Computed values

According to r2SCAN meta-GGA, CaZnIn4 [Cmcm, orthorhombic] has a volume per atom of 24.5 Å³/atom.
At the r2SCAN+D3(BJ) level, a selenium substitutional on tellurium (site 4 of 4) in TaV3Te8 [P-6m2, hexagonal] (1 out of 24) shows a unit-cell edge length a of 3.645 Å, a c lattice constant of 26.91 Å, an average distance from the dopant site to its 3 nearest neighbors of 2.514 Å and a relative variation of the volume per atom of -0.702 %.